DFT results

Ti₂GaN, (11-20)-cut slab, approximately 9 Å thick, indexed in the unit cell of the ordered structure
functional: HSEsol
computed band gap: 0.0 eV

TiAgZnIn(110) surface (P4mm), film 4.2 angstroms in thickness
functional: r²SCAN+SOC
computed band gap: 0.0 eV

LaNi2In (P63/mmc)
functional: HSE06
computed band gap: 0.0 eV

PbSnSe2 (Cmmm), (100) surface, 10.6 Å film
functional: PBEsol
computed band gap: 0.0 eV

TlCdCrCl₆ (P312)
functional: HSE06
computed band gap: 3.6 eV

SrGeSe₃ (C2/m)
functional: HSE06
computed band gap: 2.0 eV

Fe₃As(10-10) surface (P6₃/mmc), film 13.0 angstroms in thickness
functional: optB86b-vdW
computed band gap: 0.0 eV

CoPd₂Ni(11-20) surface (R3m), film 6.6 angstroms in thickness
functional: PBEsol
computed band gap: 0.0 eV

Ga₂SnI₆ (R3)
functional: r²SCAN+D3(BJ)
computed band gap: 2.2 eV

LaSnSe (P4/nmm)
functional: r2SCAN
computed band gap: 0.0 eV

Pt5P2 (C2/c), (001) surface, 7.3 Å film
functional: PBEsol
computed band gap: 0.0 eV

Zr₂CoGa₃, (10-10)-cut slab, about 9 Å thick, orientation given in the ordered crystal's axes, with aluminum in place of the outermost gallium
functional: r2SCAN
computed band gap: 0.0 eV

Pt5Ni (P-62m)
functional: HSE06
computed band gap: 0.0 eV

LaAu₂(110) surface (Imma), film 9.8 angstroms in thickness
functional: HSE06
computed band gap: 0.0 eV

LaTaO₄(001) surface (I4₁/a), film 11.5 angstroms in thickness
functional: HSEsol
computed band gap: 5.9 eV

Mo₃GeSi₅ (Imm2)
functional: r2SCAN
computed band gap: 0.0 eV

orthorhombic perovskite SrNbO₃
functional: r²SCAN+rVV10
computed band gap: 0.0 eV

Tc₂P₃(100) surface (C2/m), film 20.4 angstroms in thickness
functional: r²SCAN+SOC
computed band gap: 0.0 eV

BaScAuS3 (Cmcm), (110) surface, 3.8 Å film
functional: HISS
computed band gap: 3.0 eV

Cs2AgCl (Cmcm), (001) surface, 19.5 Å film
functional: PBEsol
computed band gap: 0.0 eV

MnSnSe₄ (C2/m), isolated sheet, thickness 1 layer
functional: r²SCAN+rVV10
computed band gap: 0.0 eV

AgInSe₂(11-20) surface (R3m), film 8.6 angstroms in thickness
functional: HSE03
computed band gap: 1.4 eV
experiment: bulk AgInSe2 (chalcopyrite, I-42d): band gap = 1.2 eV (298 K)

BaMgAg, (001)-cut slab, about 9 Å thick, orientation given in the ordered crystal's axes, with calcium in place of the outermost barium
functional: HSE06
computed band gap: 0.0 eV

NbNi (P4/mmm)
functional: HSE12s
computed band gap: 0.0 eV

Cd₅S₂SeTe₂(010) surface (Cm), film 8.7 angstroms in thickness
functional: HSE06
computed band gap: 2.3 eV

WRh3 (Pmmn), (001) surface, 9.5 Å film
functional: HSE06
computed band gap: 0.0 eV

BaSe₂O₅ (C2/c), isolated sheet, layer count 2
functional: rVV10
computed band gap: 3.0 eV

Ru₂CoNiGe₄(010) surface (Cm), film 7.5 angstroms in thickness
functional: HSE06
computed band gap: 0.0 eV

IrAsTe (P21/c), (001) surface, 12.4 Å film
functional: r2SCAN
computed band gap: 0.3 eV

Sc₂Ge₂Se₅(010) surface (Cm), film 8.2 angstroms in thickness
functional: HISS
computed band gap: 2.3 eV

TaW₅Mo₄(110) surface (P4/mmm), film 4.5 angstroms in thickness
functional: rev-vdW-DF2
computed band gap: 0.0 eV

MnFeAs(10-10) surface (P-62m), film 10.7 angstroms in thickness
functional: HSE06
computed band gap: 0.0 eV